Calculated properties

formula & symmetry & case & functional & remark & result \\
\hline
Sr2PO3N & Pnma & N vacancy & r2SCAN with HSE06 band edges & - & ZPL for capture of a valence-band hole (initial charge state 0) 4.10 eV; lattice relaxation energy for hole capture by the 0 charge state 1.28 eV; average phonon energy ⟨ħω⟩ for hole trapping at a defect of charge 0 51 meV; lower bound on the Huang–Rhys factor S for hole capture in charge state 0 25.2; classical NMP hole-capture barrier (initial charge state 0) 1.54 eV; emission peak energy for radiative hole capture in charge state 0 2.81 eV \\
BaAu$_2$SnS$_4$ & C222$_1$ & Au-site vacancy ($\mathrm{V_{Au}}$), at the defect's most favorable μ limit & r2SCAN+rVV10 with HSE06 band edges & further charges may be stable & midgap formation energy 0.30 eV \\
Lu2Si2O7 & P43212 & neutral Si vacancy, Si-rich & r²SCAN & - & E$_f$ 13.08 eV \\
Sr$_2$NiO$_4$ & Fd-3m & - & r2SCAN+U & - & closest Ni–O contact distance 1.86 Å; closest Sr–O contact distance 2.50 Å \\